DFT results

We ran AM05 on half-Heusler IrTiSb (#216) ([110] axis strained uniaxially by +1.2%) and found that its mean atomic volume is 19 Å3/atom.

We ran r2SCAN on AlW (#51) and found that its mean atomic volume is 15 Å3/atom.

We ran r2SCAN on ZrTi₄HfN₆ (#123) and found that its mean atomic volume is 10 Å3/atom.

When Co₂LaGe₂ (#139) is calculated with SevenNet-l3i5 (machine-learned potential), the mean atomic volume is 17 Å3/atom.

When molybdenum diselenide (MoSe₂) (#205) is calculated with PBEsol, the mean atomic volume is 20 Å3/atom.

We ran HSE06 on Co2NiAl3 (P4/mmm) and found that its mean atomic volume is 11 Å3/atom.

We ran PET-OMat-S (machine-learned potential) on Ag₃Sc₂ (#139) (under 10 GPa pressure) and found that its mean atomic volume is 18 Å3/atom.

When Sr5Se4Te (Immm) (+1.2% uniaxial strain along [001]) is calculated with optB88-vdW, the mean atomic volume is 32 Å3/atom.

We ran LC-ωPBE on PdZrSrBaO₆ (#216) and found that its mean atomic volume is 13 Å3/atom.

When TiBaP₂S₈ (#147) (+1.5% isotropic strain within the (0001) plane) is calculated with PBEsol, the mean atomic volume is 22 Å3/atom.

When CdKAs (#129) is calculated with SevenNet-0 (machine-learned potential), the mean atomic volume is 29 Å3/atom.

We ran r²SCAN+D3(BJ)-ATM on Mo₃Ti (#225) and found that its mean atomic volume is 15 Å3/atom.

We ran r²SCAN+SOC on VTaHf (#74) and found that its mean atomic volume is 18 Å3/atom.

We ran PET-MAD-S 1.6 (machine-learned potential) on Zr₂HfC₂ (#166) and found that its mean atomic volume is 16 Å3/atom.

We ran LDA on Cu₄CaBaSi₄ (#65) and found that its mean atomic volume is 17 Å3/atom.

We ran r2SCAN on 1:2 ordered perovskite barium calcium tantalate and found that its mean atomic volume is 15 Å3/atom.